Computed values

niobium nitride [Fm$\bar{3}$m] by PBEsol (remark: without LO-TO splitting) => highest zone-center phonon frequency 407 cm⁻¹
barium zirconium tin oxide (Ba$_2$ZrSnO$_6$) [P4/mmm] by MACE-MPA-0 (machine-learned potential) => bulk modulus 138 GPa
mercury cadmium zinc sulfide (HgCd$_2$Zn$_2$S$_5$) [R3m], under biaxial strain of +2% in the (0001) plane by PBEsol => volume 23 Å³ per atom
aluminum gallium arsenide (AlGa$_2$As$_3$) [I$\bar{4}$m2] by GFN1-xTB (tight binding) => volume 23 Å³ per atom